DFT results

Within LDA, polar orthorhombic (Pca21) ZrO2 with N on 3.12% of the anion sites and compensating vacancies on 1.56% of the O sites ((001) film at -2% biaxial strain, Zr32O61N2 cell, single domain, axis 1 the long one and 3 along the polarization as counted from fluorite) (remark: not checked against measurements; functionals disagree widely) is found to have a stress-form piezoelectric constant (e33) of -0.81 C/m2.
HfO2:Ba (Pca2₁, 3.12% cation-site substitution, 1.56% of O sites vacant for charge balance) ((001) film at +1% biaxial strain, one quasi-random Hf31BaO63 cell, single domain, axis 1 the long one and 3 along the polarization as counted from fluorite) was studied in LDA (remark: not checked against measurements), where its stress-form piezoelectric constant (e33) equals -1.74 C/m2, its stress-form piezoelectric constant (e31) equals -1.69 C/m2, its stress-form piezoelectric constant (e32) equals -1.61 C/m2, its stress-form piezoelectric constant (e15) equals -0.29 C/m2 and its stress-form piezoelectric constant (e24) equals 0.55 C/m2.
Within LDA, La-doped wurtzite Al0.75Sc0.25N with La on 16.7% of cation sites ((0001) film at +3% biaxial strain, one quasi-random Al28Sc12La8N48 cell, single domain) (remark: not checked against measurements) is found to have a stress-form piezoelectric constant (e33) of 3.17 C/m2, a stress-form piezoelectric constant (e31) of -0.62 C/m2, a stress-form piezoelectric constant (e15) of -0.41 C/m2 and a piezoelectric stress constant e31,f of a clamped thin film of -3.06 C/m2.
Within LDA, Zn0.67Mg0.33O (wurtzite), Sn content 4.17% of cation sites, compensating cation vacancies 4.17% of cation sites (stress-free, one quasi-random Zn28Mg16Sn2O48 cell, single domain) (remark: not checked against measurements; functionals disagree widely) is found to have a stress-form piezoelectric constant (e33) of 2.03 C/m2.
Pca2_1 HfO2:(La,Al) with 3.12% La and 3.12% Al on the cation sublattice and 1.56% charge-compensating V_O on the O sublattice (stress-free, one quasi-random Hf30LaAlO63 cell, single domain, axis 1 the long one and 3 along the polarization as counted from fluorite) was studied in PBEsol (remark: not checked against measurements), where its stress-form piezoelectric constant (e33) equals -1.50 C/m2, its stress-form piezoelectric constant (e31) equals -1.40 C/m2, its stress-form piezoelectric constant (e32) equals -1.52 C/m2, its stress-form piezoelectric constant (e15) equals -0.20 C/m2 and its stress-form piezoelectric constant (e24) equals 0.53 C/m2.
Within LDA, Ga-doped wurtzite Al0.75Sc0.25N with Ga on 8.33% of cation sites ((0001) film at +1% biaxial strain, one quasi-random Al32Sc12Ga4N48 cell, single domain) (remark: not checked against measurements) is found to have a stress-form piezoelectric constant (e33) of 2.69 C/m2, a stress-form piezoelectric constant (e31) of -0.73 C/m2, a stress-form piezoelectric constant (e15) of -0.24 C/m2 and a piezoelectric stress constant e31,f of a clamped thin film of -2.40 C/m2.
polar orthorhombic (Pca21) HfO2 with Y on 12.5% of the cation sites, Ti on 6.25% of the cation sites and compensating vacancies on 3.12% of the O sites (stress-free, one quasi-random Hf26Y4Ti2O62 cell, single domain, axis 1 the long one and 3 along the polarization as counted from fluorite) was studied in r2SCAN+rVV10 (remark: not checked against measurements; the polar phase is strongly distorted), where its stress-form piezoelectric constant (e33) equals -0.64 C/m2, its stress-form piezoelectric constant (e31) equals -0.61 C/m2, its stress-form piezoelectric constant (e32) equals -0.61 C/m2, its stress-form piezoelectric constant (e15) equals 0.02 C/m2 and its stress-form piezoelectric constant (e24) equals 0.70 C/m2.
Within r2SCAN+rVV10, orthorhombic (oIII, Pca2_1) Hf0.25Zr0.75O2 with 3.12% of its oxygen sites left vacant without charge compensation (stress-free, one quasi-random Zr24Hf8O62 cell, single domain, axis 1 the long one and 3 along the polarization as counted from fluorite) (remark: not checked against measurements) is found to have a stress-form piezoelectric constant (e33) of -1.94 C/m2, a stress-form piezoelectric constant (e31) of -1.48 C/m2, a stress-form piezoelectric constant (e32) of -1.72 C/m2, a stress-form piezoelectric constant (e15) of -0.23 C/m2 and a stress-form piezoelectric constant (e24) of 0.69 C/m2.
Within PBEsol, polar orthorhombic (Pca21) ZrO2 with Ge on 6.25% of the cation sites ((111) film at +2% biaxial strain, one quasi-random Zr30Ge2O64 cell, single domain, axis 1 the long one and 3 along the polarization as counted from fluorite) (remark: not checked against measurements) is found to have a stress-form piezoelectric constant (e33) of -2.10 C/m2, a stress-form piezoelectric constant (e31) of -2.81 C/m2, a stress-form piezoelectric constant (e32) of -2.46 C/m2, a stress-form piezoelectric constant (e15) of -0.46 C/m2 and a stress-form piezoelectric constant (e24) of 1.02 C/m2.
wurtzite Al0.75Sc0.25N with Be on 8.33% of the cation sites and O on 8.33% of the anion sites (stress-free, one quasi-random Al32Sc12Be4N44O4 cell, single domain) was studied in r2SCAN+rVV10 (remark: not checked against measurements), where its stress-form piezoelectric constant (e33) equals 2.35 C/m2, its stress-form piezoelectric constant (e31) equals -0.56 C/m2, its stress-form piezoelectric constant (e15) equals -0.22 C/m2 and its piezoelectric stress constant e31,f of a clamped thin film equals -1.75 C/m2.
Within r2SCAN, polar orthorhombic (Pca21) HfO2 with Fe on 18.8% of the cation sites and compensating vacancies on 4.69% of the O sites (stress-free, one quasi-random Hf26Fe6O61 cell, single domain, axis 1 the long one and 3 along the polarization as counted from fluorite) (remark: not checked against measurements) is found to have a stress-form piezoelectric constant (e33) of -1.38 C/m2, a stress-form piezoelectric constant (e31) of -1.82 C/m2, a stress-form piezoelectric constant (e32) of -1.39 C/m2, a stress-form piezoelectric constant (e15) of -0.17 C/m2 and a stress-form piezoelectric constant (e24) of 0.53 C/m2.
Within r2SCAN, wurtzite AlN with Ca on 25% of the cation sites and Ti on 25% of the cation sites (stress-free, one quasi-random Al24Ca12Ti12N48 cell, single domain) (remark: not checked against measurements) is found to have a stress-form piezoelectric constant (e33) of 1.73 C/m2, a stress-form piezoelectric constant (e31) of -0.52 C/m2, a stress-form piezoelectric constant (e15) of -0.26 C/m2 and a piezoelectric stress constant e31,f of a clamped thin film of -1.51 C/m2.